DFT results

At the r²SCAN+rVV10 level, the band of the Hf-O stretch of O bonded to C and Hf (mixed with the skeletal bend at O bonded to C and Hf; rock of CH3 bonded to C; the higher in wavenumber of 2 such; one mode per cell) at the reacting site after the step O-H* + Hf(OEt)4 → O-Hf(OEt)3* + EtOH on SiO2(101) (α-cristobalite, 4.9 single silanols/nm²) (cell covering 1.6 square nanometres) (remark: such values missed their lab check in r2SCAN+rVV10; the product may have lower forms) shows a harmonic frequency of 554 cm-1 and a harmonic band position after H → D exchange of 503 cm-1.